First-principles data

PBEsol predicts that the (10-12) surface of Cu2ZrSn (space group P63/mmc) has a surface energy of 1.59 J/m^2.

r2SCAN gives NiOsO4 (010) (space group Cmmm, #65) a surface energy of 0.70 J/m^2.

r2SCAN gives Ta2VB4 (110) (space group Immm, #71) a surface energy of 3.02 J/m^2.

r2SCAN predicts that the (110) surface of MgCu8 (space group I4/mmm) has a surface energy of 1.43 J/m^2.